First-principles data

PBEsol+U run on TiMg6O8 (Fm-3m, cubic) finished: V/N = 10.1 A^3/atom
vdW-DF-cx run on Cr2PtB2 (Immm), on the lattice of Cr2NiB2 finished: near-Fermi-level density of states (DOS, window half-width ≈ 0.2 eV) = 0.627 states/eV per atom